{"formula": "La4AlSi", "sg": "R3m, #160", "xc": "DFT (r2SCAN)", "volume [Å³ per atom]": 31}